{"compound": "dissociation step H₂(a) → 2 H(a) over Ru(0001) with a Cp ligand density of 2.5 nm⁻²", "system": "1.59 nm² cell", "method": "RPBE//rev-vdW-DF2", "remark": "the clean surface's cell may differ in width; the top lies below the separated reactants or products", "transition-state energy relative to that on the clean surface, both referenced to the gas phase [eV]": 0.02}